Compound  Case  Method  Remark  Bond length C-H [Å]  Bond length C-C [Å]  Height above the adsorbate-free surface's top heavy atom [Å]
α-cristobalite SiO<sub>2</sub> (101) with silanol number α<sub>OH</sub> = 4.9 nm⁻² (single silanols)  C atom (in C4H11HfO3; bonded to 3 H and C; one of 2 alike) of the adsorbed product of the step O-Hf(OEt)3* + H2O → O-Hf(OH)(OEt)2* + EtOH (earlier: Hf(OEt)4 monomer binds at O-H and loses OEt as EtOH), coverage 0.61 per nm²  r2SCAN+rVV10  the product may have lower forms  1.09  1.52  2.0